First-principles data

formula & symmetry & functional & transverse speed of sound in a polycrystal [km/s] & elastic Debye temperature [K] & observed \\
\hline
SrZrBi2O8 & C2/m & DFT-HSE06 & 3.083 & 422.9 & - \\
FePd3Zn2 & P4/mmm & DFT-PBEsol & 2.603 & 364.1 & - \\
As4Ca4CdZn & Cm & SevenNet-0 (machine-learned potential) & 2.083 & 236.6 & - \\
Ir10MnRe & C2/m & MACE-MPA-0 (machine-learned potential) & 3.207 & 436.3 & - \\
Ga2In2As3Sb & Fmm2 & DFT-PBEsol & 2.324 & 257.5 & - \\
Ra4SSe5Sr2 & C2/m & DFT-PBEsol & 1.948 & 197.1 & - \\
InNi2Pd & P4/mmm & DFT-PBEsol & 2.509 & 351.0 & - \\
BaCaMo2O8 & I-4 & DFT-PBEsol & 2.418 & 330.2 & - \\
Au3MnNb3Ti3Zr2 & Cmm2 & PET-OMat-S (machine-learned potential) & 1.959 & 251.2 & - \\
RbKZn2F6 & Fm-3m & PET-MAD-S 1.6 (machine-learned potential) & 2.957 & 412.3 & - \\
Au2In2S3Se & Cm & DFT-PBEsol & 1.123 & 126.9 & - \\
In2KPbRbSn & Imm2 & MACE-MPA-0 (machine-learned potential) & 1.223 & 121.7 & - \\
AlLaSe2 & Pmn21 & HISS & 2.713 & 307.6 & - \\
Ga2Se2Te2Zn & P1 & DFT-PBEsol & 2.044 & 226.3 & - \\
rock-salt BrCs & - & DFT-PBEsol & 1.225 & 113.2 & BrCs (CsCl structure, Pm-3m): transverse speed of sound 1.393 km/s (polycrystal, derived from elastic constants and density, VRH average); BrCs (CsCl type, Pm-3m): Debye temperature 130 K (calorimetric) \\
Hf2ZrTaTi8 & C2/m & SevenNet-l3i5 (machine-learned potential) & 1.610 & 204.8 & - \\
Cd2SeTe3Zn2 & Amm2 & DFT-PBEsol & 1.791 & 193.6 & - \\
ordered W2Al0.75Ga0.25 & Immm & PET-MAD-S 1.6 (machine-learned potential) & 2.718 & 361.5 & - \\
Sr4Au4InAg3 & P1 & PET-OMAD-S (machine-learned potential) & 1.408 & 162.3 & - \\
Mg2STe2Zn & Imm2 & PBEsol+D3 & 1.778 & 199.2 & - \\
ordered CrTe1.5Se0.5 & P21 & SevenNet-0 (machine-learned potential) & 2.136 & 246.2 & - \\
Mg2STe3Zn2 & Cm & DFT-PBEsol & 2.001 & 220.5 & - \\
AgB2CuSe4 & P-1 & DFT-PBEsol & 1.872 & 232.5 & - \\
AgAuBaBi2Ca & C2/m & PET-OMat-S (machine-learned potential) & 1.550 & 164.8 & - \\